Calculated properties

Sr2MgCu2Zn (Ibam)
functional: DFT-r2SCAN
absorption of a small sphere in water (400 to 700 nm): 33 μm²/μm³
absorption of a small sphere in water (700 to 1350 nm): 4.4 μm²/μm³

Au$_3$SnBi$_2$ (No. 63)
functional: r2SCAN+rVV10
absorption of a small sphere in water (400 to 700 nm): 15 μm²/μm³
absorption of a small sphere in water (700 to 1350 nm): 3.2 μm²/μm³